First-principles data

Q: What does RPBE//rev-vdW-DF2 give for the reaction N2O* → NO* + N* on Ir(111) precovered with 1.9 (MeCp) per nm² (1.61 nm² cell) (remark: the barrier may be too high, as the path starts above the reactants' lowest state)?
A: The transition-state energy relative to the separately adsorbed products is 1.35 eV and the transition-state level on the energy profile, with the gas-phase reactant as zero is 0.57 eV.